## a 3-layer stack of MoSe2 in AbA BcB CbC stacking, sites lettered from the bottom, anions in capitals
r2SCAN+rVV10 results
remark: not checked against measurements
E_VBM(Γ) − E_vac (top side): -5.291 eV
wavefunction weight on layer 1 from the bottom at the valence band edge Ev: 18 %
wavefunction weight on layer 2 from the bottom at the valence band edge Ev: 60 %
wavefunction weight on layer 3 from the bottom at the valence band edge Ev: 22 %
E_CBM at wave vector 0.56 × ΓK w.r.t. the vacuum above the top surface: -4.096 eV
fraction of the CBM probability density in layer 1 from the bottom: 29 %

## gas-phase dissociation ScCp⁻ → Sc + Cp⁻
ωB97M-V//ωB97X-D3(BJ) results
remark: not checked against measurements
dissociation energy at 0 K: 2.30 eV